{"formula": "AuH4BiO4", "sg": "P2/m, #10", "xc": "PBE+D3(BJ)", "average of the 2 shortest interatomic distances from the Au site [angstrom]": 2.028}
{"formula": "Au7InO4", "sg": "C2/m, #12", "xc": "PBE", "average of the 2 shortest interatomic distances from the Au site [angstrom]": 2.064}
{"formula": "Cu7AuO4", "sg": "P2/m, #10", "xc": "r²SCAN", "remark": "doubtful", "average of the 2 shortest interatomic distances from the Au site [angstrom]": 2.057}
{"formula": "Al3AuLi2O6", "sg": "C2/m, #12", "xc": "PBE", "average of the 2 shortest interatomic distances from the Au site [angstrom]": 2.003}